compound	space group	case	method	remark	specific surface energy [J/m²]
NbTiGe₄	F222	(110) surface plane, slab thickness = 4.3 Å	LDA	doubtful: it includes the strain energy of another functional's geometry	1.6